Computed values

We ran PBEsol on Ba$_{2}$Bi [I4/mmm, #139] and found that its magnetic moment per atom is 0.00 μ_B/atom.

When Y$_{7}$RhZr$_{8}$N$_{16}$ [P$\bar{1}$, #2] is calculated with PBEsol, the magnetic moment per atom is 0.00 μ_B/atom.

We ran r²SCAN+rVV10 on ScAl$_{7}$N$_{8}$ [Cm, #8] and found that its magnetic moment per atom is 0.00 μ_B/atom.

When Hf$_{4}$MoIr$_{3}$ [I4/mmm, #139] is calculated with r2SCAN, the magnetic moment per atom is 0.00 μ_B/atom.